Computed values

Q: What does GGA-PBEsol give for K2Sn2Se5 [C2/c] (+2% biaxial (010) strain at constant perpendicular cell length)?
A: The orientationally averaged effective hole mass (harmonic average) is 0.964 mₑ, the energy relative to the unstrained structure is 4.260 meV atom⁻¹ and the ⟨σ_∥⟩ (tension positive) is 1.137 GPa.